Calculated properties

formula  space group  system  method  result  experimental value
NiCaO2  R-3m  -  r2SCAN+U  bulk modulus K 155 GPa  -
Al2AgCr  P4/nmm  -  r2SCAN  average volume per atom 15.7 Å³ per atom  -
SnCa2S4  Pbam  -  TASK  computed energy difference ΔEg between the smallest direct and fundamental band gaps in TASK 0.07 eV  -
CuNi2Li6N3  R-3  double counting: fixed, bands: r2scan, kelvin: 600  r2SCAN+DMFT at 600 K with a fixed double counting  DMFT magnetic-ion character of the band-edge states (lesser of the two edge values, 0 if there is no gap or a broad band defines it) 0.00 %  -
TaInF3  R-3  -  r2SCAN  magnetization M 0.00 μB per atom  -
CrCs8As14O4  C2  -  HSE06  computed electronic band gap 1.15 eV  -
VNb2Se8S  P2_1/m  -  r2SCAN+D4  average volume per atom 21.3 Å³ per atom  -
TiO7N2  P2_1/m  -  r2SCAN+U+rVV10  computed minimum direct band gap 3.04 eV  -
BiYO4  P2/c  without spin polarization  r2SCAN+U+rVV10  average volume per atom 13.0 Å³ per atom  -
As2TeSeS  P2_1/m  (10-3) surface plane  r2SCAN+rVV10  specific surface energy 0.21 J m⁻²  -
AlTlTe2  I-42d  (110) surface plane  r2SCAN  specific surface energy 0.28 J m⁻²  -
VSiSe3  R-3  -  r2SCAN+rVV10  shear modulus 22 GPa; E 55 GPa  -
GaMn3  Pm-3m  -  LDA  μ₀M (noncollinearity allowed) 0.00 T; stabilisation of the most favourable collinear or non-collinear magnetic structure with respect to FM 128 meV per magnetic atom  -
Ga3BiO6  C2/c  -  r2SCAN+rVV10  average volume per atom 11.9 Å³ per atom  -
Re2LaAs5  P-1  without spin polarization  r2SCAN+rVV10  ΔEf -0.53 eV per atom  -
Al2MgO4  I-4  -  r2SCAN  D_calc 2.80 g cm⁻³; ΔE vs. competing phases 150 meV per atom; cohesive energy per atom 6.00 eV per atom  Al2MgO4 (Fd-3m): cohesive energy = 6.101 eV per atom; Al2MgO4 (spinel): density = 3.6 g/cm³ (polycrystal, true density of electrofused product, pores excluded)